Calculated properties

Q: What does r2SCAN+rVV10 with HSE06 band edges give for Sb on Te's site in AgAlTe2 [I-42d]?
A: The zero phonon line (electron capture at charge 0) is 1.38 eV, the relaxation energy (electron capture at charge 0) is 0.13 eV, the emission peak if radiative (electron capture at charge 0) is 1.25 eV and the emission width at 300 K (electron capture at charge 0) is 0.19 eV.

Q: What does r2SCAN give for the (110) surface of Mg2CrRh5B2 [P4/mbm] (ending in half a plane of Cr over MgRh2)?
A: The surface energy is 2.01 J/m2.

Task: estimate the HSE06 result for Mn migration by the interstitial mechanism in InGaZnO4 [P2/m] (ordered crystalline, charge +2, unpaired electrons: 5) (remark: In r2SCAN a form with the displaced host atom further from the guest, or the host further rearranged, lies up to 0.4 eV below the lowest compact form).
Answer: migration barrier (along [0 1 0]) 0.66 eV

Task: estimate the r2SCAN with HSE06 band edges result for antisite tellurium on the indium sublattice in In6TeO12 [R-3] (remark: further charges may be stable).
Answer: emission width at 300 K (hole capture at charge +1) 0.57 eV

In experiments on SiC (4H, P63mc), the defect level above the valence band is 300 meV (for B, acceptor, shallowest level) and the defect level above the valence band is 647 meV (for B, acceptor, cubic site, photoluminescence).
Q: What does r2SCAN with HSE06 band edges give for B on C's site in 21R-SiC [R3m] (site 3a at 0 0 0.04)?
A: The transition level above valence band (+1/0) is 0.40 eV, the transition level below conduction band (+1/0) is 2.33 eV, the transition level above valence band (0/-1) is 1.08 eV and the transition level below conduction band (0/-1) is 1.66 eV.

Q: What does HSE06 give for the (10-17) surface of ErLiSe2 [R-3m] (terminated by a half-occupied layer of Li, with Se beneath, from the bulk band edges) (remark: 4f levels left out)?
A: The electron affinity is 3.07 eV.

Q: What does r2SCAN+rVV10 with HSE06 band edges give for the silver vacancy in SnAg2Te2Se [Cmc2_1] (at the defect's most favorable μ limit)?
A: The formation energy with Fermi level at valence band top (charge 0) is 0.49 eV and the formation energy with Fermi level at valence band top (charge -1) is 0.57 eV.

Q: What does r2SCAN give for a random solid solution of In0.867Y0.133N [P6_3mc]?
A: The mixing energy is 25.7 meV/atom, the interaction parameter is 0.445 eV per shared site, the density is 6.54 g/cm³ and the volume above Vegard's law is 0.4 %.